Calculated properties

CoIr₃Sb₄Te₄ (R3, No. 146), +1.2% biaxial strain in the (0001) plane; PBEsol; frequency of the lowest Γ-point optical mode (negative values denote imaginary frequencies): 87.90 1/cm